First-principles data

[HSE06] Bi3Sb3Se4Te5, nanosheet (remark: doubtful): EA = 4.28 eV